Tl$_2$HgS$_4$ (P$\bar{4}$2m) was studied in r²SCAN+rVV10, where its bulk modulus K equals 35 GPa. Within phonons alone in r²SCAN, at 300 K, ZrMoGe (Cmce) is found to have a mean free path of conduction electrons at 300 K with the r2SCAN meta-GGA of 3.7 nm. Within DFT-HSE06, Sc3GaO6 (R-3) is found to have a calculated electronic band gap of 6.26 eV. Within r²SCAN+U, Pb$_2$MnTiO$_6$ (I4mm) is found to have a calculated electronic band gap of 1.07 eV. Sr$_3$CaB$_8$O$_{16}$ (Pba2) was studied in G0W0 with spin-orbit coupling, where its calculated electronic band gap equals 8.35 eV. NiHf$_3$S$_6$ (R$\bar{3}$) was studied in DFT-r2SCAN, where its formation energy equals -1.56 eV atom⁻¹. Within DFT-r2SCAN, Tb$_8$P$_2$S$_7$ (P$\bar{3}$1m) is found to have an energy width ΔE of the transparent range above the lowest plasmon resonance of 0.64 eV, a bandwidth of hyperbolic dispersion of 0.00 eV, a C*$_{ab}$ of 36, a CIELAB lightness of 34, a CIELAB a* of 24 and a b* component in CIE L*a*b* color space of -27. the Ag$_3$Au$_3$Ge$_{10}$P$_{12}$(40$\bar{4}$1) surface (R3m) was studied in r²SCAN+rVV10, where its surface energy per unit area equals 0.83 J m⁻². cubic pyrochlore Bi$_2$Ti$_2$O$_7$ was studied in DFT-HSE06, where its magnetic moment equals 0.00 μB per atom. ZnPtF$_6$ (R$\bar{3}$) was studied in DFT-HSE06, where its calculated smallest direct gap equals 4.37 eV and its calculated E$_g$ (with SOC) equals 4.28 eV. Within DFT-r2SCAN, Bi$_3$Rh$_3$O$_{11}$ (P$\bar{3}$m1) is found to have a formation energy of -1.01 eV atom⁻¹. CsGe$_8$H (P2/m) was studied in DFT-r2SCAN, where its magnetic moment equals 0.00 μB per atom. YGeSi (Cmcm) (element: Ge) was studied in r²SCAN, harmonic, where its lowest optical phonon frequency ω$_{opt}$(Γ) in r2SCAN (< 0 if imaginary) equals 81 cm^-1, its max. phonon frequency at q = 0 (r2SCAN, without NAC) equals 444 cm^-1, its r2SCAN frequency of the softest cell-doubling mode (imaginary shown as negative) equals 59 cm^-1, its largest imaginary phonon frequency (r2SCAN, given as negative, 0 if none) equals 0 cm^-1, its highest r2SCAN phonon frequency equals 444 cm^-1 and its ⟨ω$_{ph}$⟩ (r2SCAN) equals 179 cm^-1. PbAl$_2$Te$_4$ (I422) was studied in r²SCAN+rVV10, where its magnetic moment equals 0.00 μB per atom. Bi$_3$Mg$_6$InAl$_2$Te$_6$ (P31m) was studied in r²SCAN+rVV10, where its bulk modulus K equals 40 GPa. SnGeSb2Te2 (P3m1) was studied in r²SCAN+rVV10, where its calculated density equals 6.31 g/cc, its E$_{coh}$ equals 3.12 eV atom⁻¹ and its DOS at E$_F$ equals 0.016 per eV per atom. Within r²SCAN+rVV10, Na2LuIn3Te6 (P-3m1) is found to have a formation energy of -0.87 eV atom⁻¹. Within an index that was given by hand, CuNbO$_3$ (R3c) (gap: HSE06, wavelength: 193, period: 100, width: 30, height: 150) (remark: with an index that was given by hand) is found to have a wire-grid polarisation extinction ratio for 193 nm light of 46.7 dB, a pass-axis transmittance of the wire grid at 193 nm of 28 %, a film RI at 193 nm of 2.25 and an imaginary refractive index k of the film at 193 nm of 1.13. TlCu$_2$TaTe$_4$ (Ama2) (temperature: 600, bands: hse06, doping: 21) was studied in Boltzmann transport at a constant relaxation time (r²SCAN's bands fitted to HSE06's, with spin-orbit coupling), where its Seebeck coefficient at 600 K and an electron concentration of 10²¹ cm⁻³ in the constant relaxation time approximation equals -97 μV/K, its electron transport effective mass at 600 K and a carrier density of 10²¹ cm⁻³ equals 1.73 m_e, its N$_v$*K* at 600 K for an electron density of 10²¹ cm⁻³ equals 1.0, its doping-optimized n-type power factor at 600 K for a 10 fs scattering time equals 17.4 μW/(cm K²), its maximum n-type power factor along the best axis at 600 K (τ = 10 fs) equals 20.5 μW/(cm K²) and its thermoelectric power factor (PF) anisotropy ratio, best/worst axis, with electron doping optimized for the best axis (T = 600 K) equals 1.3. Cs$_2$NaCu$_5$Se$_6$ (P$\bar{4}$m2) was studied in DFT-r2SCAN, where its calculated electronic band gap equals 0.00 eV. Within Boltzmann equation in PET-OMat, on a structure that the potential relaxed and DFT didn't, Mg$_4$NiO$_5$ (R$\bar{3}$m) (temperature: 300) is found to have an avg. phonon linewidth/frequency (300 K, BTE, ML potential) of 1.11 %, a 4ph share of the total scattering rate of heat-carrying phonons at 300 K (phonon BTE with an ML potential) of 9.8 % and a κ-weighted median phonon MFP (MLIP, BTE, 300 K) of 17.6 nm. Within r²SCAN+rVV10, BiSb2Te (R3m) is found to have a shear modulus of 11 GPa and a Young's modulus E of 31 GPa. Within DFT-r2SCAN, the V$_3$ON(10$\bar{1}$7) surface (R$\bar{3}$) is found to have an electron work function of 3.81 eV. Within r²SCAN+rVV10, Ti$_3$MoC$_3$ (Cmcm) is found to have a formation energy of -0.79 eV atom⁻¹.